Formula; Symmetry; Case; Theory; Remark; Result
CdInPSe; R3m; uniaxially strained by -1.5% along [0001]; PBEsol; -; "energy relative to the unstrained cell 1.614 meV/atom; uniaxial stress, positive in tension -1.249 GPa"
AuPd4Sn; C2/m; uniaxially strained by -0.75% along [001]; SevenNet-0 (machine-learned potential); -; "energy relative to the unstrained cell 0.139 meV/atom; uniaxial stress, positive in tension -0.389 GPa"
LiCuSc2Se4; I-42m; +1.8% shear strain between [100] and [001]; PET-OMat-S (machine-learned potential); -; "energy relative to the unstrained cell 0.306 meV/atom; shear stress 0.218 GPa"
CdI2-type S2Si; -; biaxial ε∥ = -1.5%, (0001) plane; rVV10; -; "energy relative to the unstrained cell 6.148 meV/atom; mean in-plane stress, positive in tension -3.622 GPa"
Mg3O4Zn; C2/m; biaxial ε∥ = -0.75%, (100) plane; PET-OMAD-S (machine-learned potential); -; "energy relative to the unstrained cell 1.345 meV/atom; mean in-plane stress, positive in tension -3.044 GPa"
LaNi2P2; I4/mmm; biaxial ε∥ = +1%, (001) plane; PET-MAD-S 1.6 (machine-learned potential); doubtful: it relaxed to a cell whose proportions differ from the given one's by over 8%; "energy relative to the unstrained cell 1.721 meV/atom; mean in-plane stress, positive in tension 1.698 GPa"
BN; Fmm2; +1.5% shear strain between [100] and [010]; LDA; -; "energy relative to the unstrained cell 0.076 meV/atom; shear stress 0.194 GPa"
AlAsIn3Sb3; Cm; uniaxially strained by -1% along [100]; PBEsol; -; "energy relative to the unstrained cell 0.591 meV/atom; uniaxial stress, positive in tension -0.600 GPa"
cubic Cl2Sr; -; biaxial ε∥ = -3%, (001) plane; PBEsol; -; "energy relative to the unstrained cell 14.02 meV/atom; mean in-plane stress, positive in tension -2.695 GPa"
ClI2Li3; Imm2; biaxially strained by +1.5% in the (001) plane, cell otherwise fixed; WC; -; "energy relative to the unstrained cell 1.602 meV/atom; mean in-plane stress, positive in tension 0.592 GPa"
Al3GaO8Zn2; R-3m; biaxially strained by +2.4% in the (0001) plane, cell otherwise fixed; PBEsol; -; "energy relative to the unstrained cell 15.61 meV/atom; mean in-plane stress, positive in tension 10.23 GPa"
AgCd2GaTe4; I-42m; biaxial ε∥ = +0.5%, (001) plane; MS1; -; "energy relative to the unstrained cell 0.236 meV/atom; mean in-plane stress, positive in tension 0.233 GPa"
LiIrSe2; R-3m; +1.5% biaxial strain in the (11-20) plane; PET-OMAD-S (machine-learned potential); -; "energy relative to the unstrained cell 2.303 meV/atom; mean in-plane stress, positive in tension 1.328 GPa"
GaInN2; I-42d; biaxial ε∥ = +1%, (001) plane; GFN1-xTB (tight binding); -; "energy relative to the unstrained cell 1.102 meV/atom; mean in-plane stress, positive in tension 1.164 GPa"
Al3GaN4; P-43m; biaxial ε∥ = -0.75%, (111) plane; r2SCAN; -; "energy relative to the unstrained cell 2.103 meV/atom; mean in-plane stress, positive in tension -3.943 GPa"
Al5As3P2; I-4m2; biaxial ε∥ = -1%, (110) plane; LDA; -; "energy relative to the unstrained cell 1.665 meV/atom; mean in-plane stress, positive in tension -1.262 GPa"
tetragonal SrC2; I4/mmm; +1% biaxial strain in the (100) plane, other dimensions held; r2SCAN; -; "energy relative to the unstrained cell 1.650 meV/atom; mean in-plane stress, positive in tension 1.442 GPa"
InPd; Pm-3m; uniaxially strained by -0.8% along [110]; SevenNet-l3i5 (machine-learned potential); -; "energy relative to the unstrained cell 0.029 meV/atom; uniaxial stress, positive in tension -0.065 GPa"
Pb2SSe2Sn; P-3m1; biaxial ε∥ = -2%, (10-10) plane; PBEsol; -; "energy relative to the unstrained cell 5.976 meV/atom; mean in-plane stress, positive in tension -1.818 GPa"
Pb3Sn2SeTe4; R-3m; -0.8% biaxial strain in the (11-20) plane; PET-OMat-S (machine-learned potential); -; "energy relative to the unstrained cell 0.901 meV/atom; mean in-plane stress, positive in tension -0.564 GPa"
ClGa; Cmcm; uniaxially strained by +1.6% along [001]; r2SCAN+D3(BJ); doubtful: it relaxed to a cell whose proportions differ from the given one's by over 8%; "energy relative to the unstrained cell 1.315 meV/atom; uniaxial stress, positive in tension 1.150 GPa"
Ca4Cs2KRbSb4; I4mm; uniaxially strained by -1% along [100]; r2SCAN; -; "energy relative to the unstrained cell 0.429 meV/atom; uniaxial stress, positive in tension -0.329 GPa"
NiAs-type MgTe; -; applied [1-100]–[11-20] shear of +1.5%; r2SCAN+D3(BJ)-ATM; -; "energy relative to the unstrained cell 0.458 meV/atom; shear stress 0.378 GPa"
AlGaN4Sc2; C2/m; biaxially strained by +2.4% in the (001) plane, cell otherwise fixed; BLYP; -; "energy relative to the unstrained cell 15.88 meV/atom; mean in-plane stress, positive in tension 9.267 GPa"